Calculated properties

compound & case & functional & remark & result \\
\hline
1,2,4-triazole adsorbed on amorphous Si2N2O with 1.7 NH2, 3.4 OH and 3.4 NH per nm² & adsorbed as the whole molecule, 0.85 per square nanometre & RPBE-D3//r²SCAN+rVV10 & not checked against measurements; one small patch, and a learned potential made the glass; the surface is metastable, as it has a lower form & electronic adsorption energy ΔE$_{ads}$, exothermic negative -0.77 eV \\
HBr on trimethylsilylated α-cristobalite SiO$_2$(101) (2.4 OSiMe3 and 2.4 OH per nm²) & adsorbed as the whole molecule, 0.61 per square nanometre & CCSD(T)-corrected RPA+rSE//r²SCAN+rVV10 & not checked against measurements; one of several forms of this termination & electronic adsorption energy ΔE$_{ads}$, exothermic negative -0.37 eV \\
CH3 adsorbed on Rh(111) precovered with 6.0 Cl per nm² & 1.01 nm² cell & optB88-vdW//rev-vdW-DF2 & the same calculation in rev-vdW-DF2 missed its lab check on clean surfaces & adsorbate binding energy (negative = attractive) -2.06 eV; adsorption energy penalty vs. the clean surface (positive = weaker binding) -0.07 eV \\
Ir(211) with adsorbed IrF$_3$ & - & r²SCAN+rVV10//rev-vdW-DF2 & the same calculation in rev-vdW-DF2 missed its lab check; some starts fell apart, so it may be short-lived & adsorbate binding energy (negative = attractive) -4.89 eV; formation energy relative to Ir(s), HF(g) and H$_2$(g) 0.60 eV \\
Cl$_2$ on Si(100)-(2×1) with each dimer atom capped by a single H & adsorbed as the whole molecule, 0.85 per square nanometre & HSE06-D3//r²SCAN+rVV10 & not checked against measurements; at best metastable, as a reacted form is lower in r2SCAN+rVV10 & electronic adsorption energy ΔE$_{ads}$, exothermic negative -0.29 eV \\
NH$_3$ on the fluorinated (0001) surface of wurtzite ZnO, bridging F density 5.6 nm⁻² & adsorbed as the whole molecule, 0.92 per square nanometre & RPBE-D3//r²SCAN+rVV10 & not checked against measurements; the slab has an unscreened polarization field; a bond of the surface opens & electronic adsorption energy ΔE$_{ads}$, exothermic negative -1.29 eV \\
SiH$_2$Cl$_2$ adsorbate on a Sc/Si-terminated ScSi(010) slab (bulk axes c < a < b) & - & rev-vdW-DF2 & this method missed its lab check; some starts fell apart, so it may be short-lived & adsorbate binding energy (negative = attractive) -2.33 eV; ΔE$_{form}$ with HCl, SiH$_4$ and H$_2$ gases as the energy reference -3.92 eV \\
adsorbed cyclic CH$_2$CH$_2$CH$_2$CHCH on the Ti$_5$Si$_3$(0001) surface exposing both Si and Ti & - & rev-vdW-DF2 & this method missed its lab check; the program warned about an electronic state & adsorbate binding energy (negative = attractive) -1.99 eV; E$_f$ (vs. CH$_4$(g), H$_2$(g)) 2.82 eV \\
SiH4 adsorbed on Cu(111) & - & optB88-vdW//rev-vdW-DF2 & the same calculation in rev-vdW-DF2 missed its lab check & adsorbate binding energy (negative = attractive) -0.17 eV \\
HBr on hydroxylated β-Ga$_2$O$_3$(010) (5.8 terminal and 5.8 bridging OH per nm²) & adsorbed as the whole molecule, 0.73 per square nanometre & r²SCAN+rVV10 & not checked against measurements; at best metastable, as a reacted form is lower in r2SCAN+rVV10 & electronic adsorption energy ΔE$_{ads}$, exothermic negative -0.40 eV \\
Si$_2$Cl$_6$ on free-standing graphene & adsorbed as the whole molecule, 0.77 per square nanometre & rev-vdW-DF2//r²SCAN+rVV10 & not checked against measurements & electronic adsorption energy ΔE$_{ads}$, exothermic negative -0.46 eV \\
Br2 adsorbed on fluorinated α-Al2O3(0001), with 15.3 bridging F per nm² & coverage 0.73 per nm², intact & r²SCAN+rVV10 & not checked against measurements & electronic adsorption energy ΔE$_{ads}$, exothermic negative -0.21 eV \\
SiBr$_2$(ads) on Mo$_5$Si$_3$(110) with Si termination & - & optB88-vdW//rev-vdW-DF2 & the same calculation in rev-vdW-DF2 missed its lab check & adsorbate binding energy (negative = attractive) -2.63 eV; ΔE$_{form}$ with HBr, SiH$_4$ and H$_2$ gases as the energy reference -2.90 eV \\
Al(acac)(CH$_3$)$_2$/Ru(10$\bar{1}$5) adsorption complex & acac: acetylacetonate & rev-vdW-DF2 & this method missed its lab check; some starts fell apart, so it may be short-lived & adsorbate binding energy (negative = attractive) -2.89 eV; reaction energy to form it from solid aluminum and gaseous CH$_4$, H$_2$O and H$_2$ 1.78 eV \\
CoCp2 adsorbed on TiN(111), with a full layer of O in the places of the next N, and H on one O in three & coverage 1.08 per nm², intact & vdW-DF2 & not checked against measurements; an idealized termination & electronic adsorption energy ΔE$_{ads}$, exothermic negative -0.80 eV \\
H2S adsorbed on bare 4H-SiC(11-20) & coverage 0.93 per nm², intact & RPBE-D3//r²SCAN+rVV10 & the same calculation in r2SCAN+rVV10 missed its lab check; at best metastable, as a reacted form is lower in r2SCAN+rVV10 & electronic adsorption energy ΔE$_{ads}$, exothermic negative -1.11 eV \\
AlCpI2 adsorbed on Al/Sc-terminated Al3Sc(111) & - & optB88-vdW//rev-vdW-DF2 & the same calculation in rev-vdW-DF2 missed its lab check & adsorbate binding energy (negative = attractive) -2.54 eV; reaction energy to form it from solid aluminum and gaseous CH$_4$, HI and H$_2$ 1.14 eV \\
Al(CH$_3$)$_3$ adsorbed on Br-precovered Mo(110) with 5.3 Br atoms per nm² & surface cell area 1.12 nm² & rev-vdW-DF2 & this method missed its lab check on clean surfaces; the layer rearranges into a higher form than its reference, and a lower one may exist; an adsorbed state may be short-lived & adsorbate binding energy (negative = attractive) -1.04 eV; adsorption energy penalty vs. the clean surface (positive = weaker binding) 0.82 eV \\
SiBr$_4$ on Si-terminated C54-TiSi$_2$(111) & - & r²SCAN+rVV10//rev-vdW-DF2 & the same calculation in rev-vdW-DF2 missed its lab check & adsorbate binding energy (negative = attractive) -0.48 eV; ΔE$_{form}$ with HBr, SiH$_4$ and H$_2$ gases as the energy reference -3.62 eV \\
aniline adsorbed on bare monoclinic HfO2(-111) & coverage 0.76 per nm², intact & RPBE-D3//r²SCAN+rVV10 & - & electronic adsorption energy ΔE$_{ads}$, exothermic negative -1.53 eV \\
benzene adsorbed on bare anatase TiO2(101) & adsorbed as the whole molecule, 0.86 per square nanometre & HSE06-D3//r²SCAN+rVV10 & - & electronic adsorption energy ΔE$_{ads}$, exothermic negative -0.74 eV \\
CHF3 adsorbed on hydroxylated bixbyite Y2O3(111), with 3.1 bridging OH per nm² & coverage 0.52 per nm², intact & rev-vdW-DF2//r²SCAN+rVV10 & not checked against measurements & electronic adsorption energy ΔE$_{ads}$, exothermic negative -0.46 eV \\
AlHMe2 adsorbed on a free monolayer of MoS2 & adsorbed as the whole molecule, 0.72 per square nanometre & HSE06-D3//r²SCAN+rVV10 & not checked against measurements; counts from the monomer, though the vapour can be largely dimers & electronic adsorption energy ΔE$_{ads}$, exothermic negative -0.79 eV \\
Co/Si-terminated CoSi$_2$(110) with adsorbed SiF$_4$ & - & RPBE//rev-vdW-DF2 & the same calculation in rev-vdW-DF2 missed its lab check & adsorbate binding energy (negative = attractive) 0.07 eV; ΔE$_{form}$ with HF, SiH$_4$ and H$_2$ gases as the energy reference -4.56 eV \\
W(110) with adsorbed SiH$_3$Cl & - & rev-vdW-DF2 & this method missed its lab check; some starts fell apart, so it may be short-lived & adsorbate binding energy (negative = attractive) -2.74 eV; ΔE$_{form}$ with SiH$_4$, HCl and H$_2$ gases as the energy reference -3.49 eV \\
AlH$_3$(N(CH$_3$)$_3$) adsorbed at the Al/Ir-terminated (110) face of IrAl & - & RPBE//rev-vdW-DF2 & the same calculation in rev-vdW-DF2 missed its lab check & adsorbate binding energy (negative = attractive) -2.75 eV; reaction energy to form it from solid aluminum and gaseous CH$_4$, NH$_3$ and H$_2$ 0.62 eV \\
Al(C$_2$H$_5$)$_3$ adsorbed on Al-terminated γ-TiAl(110) & - & rev-vdW-DF2 & this method missed its lab check; some starts fell apart, so it may be short-lived & adsorbate binding energy (negative = attractive) -1.15 eV; formation energy relative to Al(s), CH$_4$(g) and H$_2$(g) 3.26 eV \\
S* on clean Co(0001) & surface concentration 1.19E14 cm-2 & rev-vdW-DF2 & the same calculation in r2SCAN+rVV10 missed its lab check & electronic adsorption energy ΔE$_{ads}$, exothermic negative -5.27 eV \\
HN(CH$_3$)$_2$(ads) on TaSi$_2$(10$\bar{1}$2) with Si termination & - & rev-vdW-DF2 & this method missed its lab check & adsorbate binding energy (negative = attractive) -1.19 eV; ΔE$_{form}$ with CH$_4$, NH$_3$ and H$_2$ gases as the energy reference 0.70 eV \\
SiCl$_3$CH$_3$(ads) on Mo$_3$Si(110) with Si termination & - & rev-vdW-DF2 & this method missed its lab check & adsorbate binding energy (negative = attractive) -0.48 eV; formation energy relative to CH$_4$(g), SiH$_4$(g), HCl(g) and H$_2$(g) -2.86 eV \\
CH4 adsorbed on Ni/Si-terminated NiSi(010) (axes b < a < c) & - & r²SCAN+rVV10//rev-vdW-DF2 & the same calculation in rev-vdW-DF2 missed its lab check & adsorbate binding energy (negative = attractive) -0.15 eV \\
atom of bromine bound to the Si termination of TiSi(210) (axes chosen so that b < c < a) & - & r²SCAN+rVV10//rev-vdW-DF2 & the same calculation in rev-vdW-DF2 missed its lab check & adsorbate binding energy (negative = attractive) -3.28 eV; E$_f$ (vs. HBr(g), H$_2$(g)) -1.59 eV \\